When substitutional molybdenum on an copper site in a-Cu50Zr50 (mean over sites) is calculated with PBEsol on r2SCAN geometries (remark: not checked against measurements; a learned potential made the glass; some hops end in hardly any well; only 1 site gave a value; sites were chosen for an easy hop of the host's atom), the migration barrier into a neighboring Cu vacancy is 0.34 eV.